{"formula": "tetragonal La₂AsTe", "sg": "P4/mmm", "xc": "r²SCAN+rVV10", "average volume per atom [Å3/atom]": 31.6}
{"formula": "tetragonal ScPrGe", "sg": "I4/mmm", "xc": "DFT-r2SCAN", "average volume per atom [Å3/atom]": 25.3}
{"formula": "monoclinic OsLaGeSi", "sg": "P2₁/m", "xc": "DFT-r2SCAN", "average volume per atom [Å3/atom]": 19.9}
{"formula": "tetragonal Ru₅Hf₄Sc", "sg": "P4/mmm", "xc": "DFT-r2SCAN", "average volume per atom [Å3/atom]": 16.8}